## monoclinic HfO2(001) (aminated, bridging NH2: 3.8 nm⁻², bridging OH: 3.8 nm⁻²), reaction O-H* + HfCl4 → O-HfCl3* + HCl at a full inhibitor layer of butanethiol (bound by BuSH + NH2* → C4H9S* + NH3; 3.8 per nm²), less one molecule per cell,, 1.06 nm² supercell, gas pressure 10 Pa
transition-state theory on HSE06-D3(BJ)//r2SCAN+rVV10 results
remark: not checked against measurements; no saddle was found; the products lie above the transition state; the slab has a lower form; with estimated vibrations
log10 of the net rate per site in s⁻¹, ignoring competing reactions (150 °C): -6.3
log10 of the net rate per site in s⁻¹, ignoring competing reactions (250 °C): -1.9
log10 of the net rate per site in s⁻¹, ignoring competing reactions (350 °C): 1.1